First-principles data

[rSCAN] Mg2MoN2Cl (P-6m2): electronic density of states near the Fermi level (within about 0.2 eV) = 0.429 states/eV per atom
[GGA-PBEsol] α-thallium: electronic density of states near the Fermi level (within about 0.2 eV) = 0.410 states/eV per atom, direction-averaged Drude plasma frequency = 7.750 eV, ab-plane unscreened plasma frequency = 7.247 eV, c-axis Drude plasma frequency = 8.667 eV, bulk resistivity × MFP, directional mean = 10.87 10⁻¹⁶ Ω m², ρλ figure of merit for basal-plane transport = 12.44 10⁻¹⁶ Ω m²
[r²SCAN] nickel disilicide (I4/mcm, #140): electronic density of states near the Fermi level (within about 0.2 eV) = 0.251 states/eV per atom
[PBEsol+U] YTiO3 (Pm-3m, #221), same cell size and shape as YAlO3: electronic density of states near the Fermi level (within about 0.2 eV) = 0.326 states/eV per atom, maximum site-projected spin moment = 0.000 μB; vs experimental value: unstrained YTiO3 (Pnma): ordered moment 0.77 μB (powder, for Ti, low temperature, neutron diffraction)
[SCAN] ordered NiSi0.25Ge0.75 (Pm, #6), biaxially strained by -1.6% in the (100) plane: electronic density of states near the Fermi level (within about 0.2 eV) = 0.254 states/eV per atom
[vdW-DF-cx] HfZrPt6B (P4mm, #99): electronic density of states near the Fermi level (within about 0.2 eV) = 0.301 states/eV per atom
[GGA-PBEsol] Fe4Co3Ni (Cmmm, #65): electronic density of states near the Fermi level (within about 0.2 eV) = 0.999 states/eV per atom, spin polarization P close to the Fermi level = -69.66 %, maximum site-projected spin moment = 2.813 μB
[GGA-PBEsol] Fe2MnNi (R-3m, #166) (remark: doubtful): electronic density of states near the Fermi level (within about 0.2 eV) = 1.301 states/eV per atom, ⟨v_F⟩ = 2.904 10⁵ m/s, spin polarization P close to the Fermi level = -9.50 %, maximum site-projected spin moment = 1.331 μB
[r²SCAN] Sn2PbSi5 (Cmm2), +1% biaxial strain in the (001) plane: electronic density of states near the Fermi level (within about 0.2 eV) = 0.040 states/eV per atom, strain energy = 1.758 meV atom⁻¹, mean in-plane stress σ_∥ (positive = tensile) = 1.111 GPa
[r²SCAN] orthorhombic iridium monosilicide: electronic density of states near the Fermi level (within about 0.2 eV) = 0.359 states/eV per atom
[GGA-PBEsol] Hf3Ge2 (P4/mbm, #127): electronic density of states near the Fermi level (within about 0.2 eV) = 0.688 states/eV per atom
[SCAN] Ta2Nb4CN2 (C2, #5), +1% uniaxial deformation along [001]: electronic density of states near the Fermi level (within about 0.2 eV) = 0.308 states/eV per atom
[rSCAN] MoReS2Se2, ultrathin sheet: electronic density of states near the Fermi level (within about 0.2 eV) = 0.454 states/eV per atom
[GGA-PBEsol] LiAu2Sb2 (I4/mmm, #139), 1.5 GPa: electronic density of states near the Fermi level (within about 0.2 eV) = 0.316 states/eV per atom
[GGA-PBE] L12 Pt3Sn (Pm-3m): electronic density of states near the Fermi level (within about 0.2 eV) = 0.299 states/eV per atom, ⟨v_F⟩ = 3.006 10⁵ m/s
[GGA-PBEsol] R8 germanium (R-3, #148) (remark: doubtful): electronic density of states near the Fermi level (within about 0.2 eV) = 0.130 states/eV per atom
[r²SCAN] VTiSi2 (Cmmm, #65): electronic density of states near the Fermi level (within about 0.2 eV) = 0.608 states/eV per atom, ⟨v_F⟩ = 3.515 10⁵ m/s
[GGA-PBEsol] ordered Co2Hf0.5Zr0.5Si2 (C2/m, #12), -2% uniaxial deformation along [100]: electronic density of states near the Fermi level (within about 0.2 eV) = 0.554 states/eV per atom, strain energy = 5.086 meV atom⁻¹, applied uniaxial stress (σ > 0 for tension) = -5.736 GPa
[revPBE] YRu3Si2 (P6/mmm, #191) (remark: doubtful): electronic density of states near the Fermi level (within about 0.2 eV) = 0.920 states/eV per atom
[r²SCAN] NaTlTe2 (I-4m2, #119) (remark: doubtful): electronic density of states near the Fermi level (within about 0.2 eV) = 0.336 states/eV per atom, ⟨v_F⟩ = 9.827 10⁵ m/s
[PBEsol+D3(BJ)] SrPbP (P-6m2, #187), 6 GPa: electronic density of states near the Fermi level (within about 0.2 eV) = 0.389 states/eV per atom, ⟨v_F⟩ = 6.262 10⁵ m/s
[GGA-PBE] ordered K0.5Na0.5TaS3 (P4/mmm, #123), 4 GPa (remark: doubtful): electronic density of states near the Fermi level (within about 0.2 eV) = 0.297 states/eV per atom
[GGA-PBEsol] VPtTe4 (P2/m, #10), 4 GPa: electronic density of states near the Fermi level (within about 0.2 eV) = 0.570 states/eV per atom, spin polarization P close to the Fermi level = 42.86 %, maximum site-projected spin moment = 1.450 μB
[RPBE] ordered Ta0.5Nb0.5As0.5P0.5 (P3m1, #156): electronic density of states near the Fermi level (within about 0.2 eV) = 0.192 states/eV per atom